Computed values

We ran GGA-PBEsol on In3Ga2AlN6 (space group P3m1) (-3% uniaxial strain along [11-20]) and found that its mean transverse strain is 0.815 %.